Simulation summary

## rock salt Ga0.75Sc0.25N with Gd on 16.7% of the cation sites, stress-free, one quasi-random Ga28Sc12Gd8N48 cell
r²SCAN+rVV10 results
volume per cation: 22.72 Å3

## tetragonal HfO2:Ti (P42/nmc, Ti at 12.5% of cations), clamped to the polar phase's (001) plane at +2% biaxial strain, in its own lowest orientation, one quasi-random Hf28Ti4O64 cell
r²SCAN+rVV10 results
remark: the tetragonal cell is distorted, and is tetragonal only on average
volume per cation: 33.65 Å3
mean in-plane stress (tensile positive): 3.1 GPa